Computed values

DFT-PBEsol run on CHf2Mg2 (No. 166), at the lattice parameters of Hf2In2C finished: nearest-neighbor distance averaged over all atoms = 2.473 Å, average distance from the Mg site to its 10 nearest neighbors = 3.189 Å
HISS run on Ca3ZnO (Pm-3m), +2% biaxial strain in the (110) plane, other dimensions held finished: mean density of states in a window of roughly ±0.2 eV centred on E_F = 0.407 states/eV per atom, E(ε) − E(0) = 6.206 meV per atom, average of the two in-plane principal stresses (tension taken as positive) = 2.177 GPa
hybrid DFT (HSE06) run on Al2O6SrZr (No. 155) finished: calculated min. direct gap = 5.164 eV
hybrid DFT (HSE06) run on R-phase NiTi (No. 147), under uniaxial strain of +1% in the [0001] direction finished: calculated energy gap = 0.00 eV [lab value: unstrained NiTi (austenite, Pm-3m): band gap = 0 eV (metallic, no gap)]
DFT (r2SCAN) run on Hg3S2Se4Zn3 (No. 8) finished: ΔE_f = -0.53 eV atom⁻¹
rev-vdW-DF2 run on MoTi (No. 227) finished: volume = 15.8 Å3/atom
DFT (r2SCAN) run on BrCu2Ga4IS6 (No. 1), at 3 GPa (remark: doubtful) finished: CBM effective mass = 0.27 m₀
DFT (r2SCAN) run on NbTe4W, nanosheet, uniaxially strained in-plane by +2%, normal to a shortest lattice vector, remaining dimensions unchanged finished: electron work function = 5.06 eV
DFT-PBEsol run on AlGa2HfZn3 (No. 15) finished: mean density of states in a window of roughly ±0.4 eV centred on E_F = 0.286 states/eV per atom, energy relative to the C2/m ordering with 67% unlike pairs = 1.255 meV per atom
DFT-PBEsol run on HfMgNi4 (No. 216), (001) plane strained biaxially by -3.6% finished: mean density of states in a window of roughly ±0.2 eV centred on E_F = 0.642 states/eV per atom, E(ε) − E(0) = 29.34 meV per atom, average of the two in-plane principal stresses (tension taken as positive) = -10.50 GPa
DFT-PBEsol run on GaIn3O16P4 (No. 5) finished: ΔE_f = -1.87 eV atom⁻¹
mBEEF run on AsMgNi (No. 216), at the lattice parameters of NiZnAs finished: calculated energy gap = 0.00 eV
DFT-PBEsol run on C2FeLu (No. 129) (remark: without LO-TO splitting) finished: highest-frequency Γ mode without LO–TO splitting = 1089 1/cm
DFT (r2SCAN) run on Co4Ti3 (No. 139) finished: theoretical density = 6.806 g/cm³, nearest-neighbor distance averaged over all atoms = 2.535 Å, unit-cell parameter a = 2.995 Å, cell length c = 20.64 Å, average distance from the Co site to its 14 nearest neighbors = 2.727 Å
PBE0 run on Ag2CaS4Si (No. 31) finished: calculated energy gap = 3.70 eV
DFT-PBEsol run on Ag2CdGeO3Se (No. 8) finished: mean density of states in a window of roughly ±0.2 eV centred on E_F = 0.068 states/eV per atom, Hill-averaged shear modulus G_H = 10.39 GPa, Young's modulus E in the Hill approximation = 29.83 GPa, Poisson's ratio (Hill) = 0.435, longitudinal acoustic velocity (polycrystalline average) = 3.688 km s⁻¹, transverse wave speed c_T in a polycrystalline solid = 1.247 km s⁻¹
DFT-PBEsol run on Au2SiTe3 (No. 8) finished: calculated energy gap = 0.00 eV
MS-PBEl run on Pb7S6Te (R-3m) finished: calculated min. direct gap = 0.596 eV
PBEsol+D3(BJ) run on AlN, +3% shear deformation between [1-100] and [11-20] finished: E(ε) − E(0) = 3.471 meV per atom, shear stress component = 3.580 GPa
DFT (r2SCAN) run on CoF8Mg2Zn (No. 2), +3.38% shear deformation between [100] and [001] finished: max. atomic spin moment m_s = 2.765 Bohr magnetons, E(ε) − E(0) = 3.257 meV per atom, shear stress component = 2.746 GPa
AK13 run on AlCl6Sb (No. 12) finished: ε_∞ (isotropic average) = 2.428, long-wavelength refractive index n_∞ averaged over polarisation directions = 1.558
DFT (r2SCAN) run on P4Sn3 (No. 215), at the lattice parameters of Ge3P4 finished: nearest-neighbor distance averaged over all atoms = 2.459 Å, average distance from the Sn site to its 4 nearest neighbors = 2.459 Å
DFT (LDA) run on In4B2N5As (P3m1) finished: mean density of states in a window of roughly ±0.4 eV centred on E_F = 0.181 states/eV per atom
DFT (r2SCAN) run on Lu3N2Sn2Ti (No. 156) finished: mean density of states in a window of roughly ±0.2 eV centred on E_F = 0.401 states/eV per atom, Hill-averaged shear modulus G_H = 75.45 GPa, Young's modulus E in the Hill approximation = 186.7 GPa, c11 = 211.6 GPa, c12 = 68.45 GPa, c13 = 67.22 GPa
hybrid DFT (HSE06) run on InOPZn (No. 26), under uniaxial strain of -0.75% in the [100] direction (remark: doubtful) finished: calculated energy gap = 0.38 eV
r2SCAN+D3(BJ) run on AuCl3 (No. 14), +3% biaxial strain in (001), no Poisson relaxation finished: CBM effective mass = 2.26 m₀
DFT-PBEsol run on CoGdGe3 (No. 107) finished: magnetization M = 1.37 Bohr magnetons per atom
PET-OMat-S (machine-learned potential) run on MgSe2Te2Zn3 (No. 156) finished: B_0 = 44 GPa
DFT-PBEsol run on CuRuW (No. 107) finished: reflectance at 589 nm = 52.59 %, n(589 nm) = 4.047, extinction coefficient k at 589 nm = 2.945, n(193 nm) = 1.241
DFT (LDA) run on GeS4Si (No. 5) (remark: doubtful: it includes the strain energy of another functional's geometry) finished: configurational energy (I-4 ordering taken as zero) = 2.660 meV per atom
DFT-PBEsol run on LaMgPS (No. 166) finished: c13 = 45.67 GPa, c33 = 88.16 GPa, c44 = 42.76 GPa, Poisson's ratio (Hill) = 0.305, longitudinal acoustic velocity (polycrystalline average) = 5.107 km s⁻¹, transverse wave speed c_T in a polycrystalline solid = 2.702 km s⁻¹
DFT-PBEsol run on HfLa2O6Sr (No. 148) finished: directionally averaged hole effective mass (harmonic mean) = 1.677 m₀, Hill-averaged shear modulus G_H = 52.67 GPa, Young's modulus E in the Hill approximation = 134.3 GPa, c11 = 217.1 GPa, c12 = 98.78 GPa